Simulation summary

Compound & Space group & Functional & Overall share of the valence edge's spins on one axis in r2SCAN [%] & Spin splitting at the conduction edge in r2SCAN [meV] & Linear coefficient of the conduction edge's spin splitting in r2SCAN [eV Å] & Share of Rashba's pattern in the conduction edge's spins in r2SCAN [%] & Valley splitting of the valence edge in r2SCAN [meV] \\
\hline
chalcopyrite CuGaTe2 & I-42d & r²SCAN with spin-orbit coupling & 50 & 0.000 & 0.03 & 0.00 & 0.000 \\